At the DFT-PBEsol level, the band of the Mo-N stretch of N bonded to C and Mo (mixed with the C-N stretch of N bonded to C and Mo; rock of CH3 bonded to C; one mode per cell) at the reacting site after the step O-H* + Mo(NtBu)2(NMe2)2 → O-Mo(NtBu)2(NMe2)* + HNMe2 on alpha-cristobalite SiO2 (101) surface carrying 4.9 × 10¹⁴ single silanols/cm² (supercell cross-section 1.6 nm²) (remark: not checked against measurements; the product may have lower forms; rough, from few k-points) shows an infrared intensity (per cell, summed over both in-plane directions) of 85 km/mol.